Computed values

| compound | symmetry | functional | net magnetic moment [μB per atom] |
|---|---|---|---|
| Ba2 Ga1 Ir1 | Amm2 | PBE | 0.00 |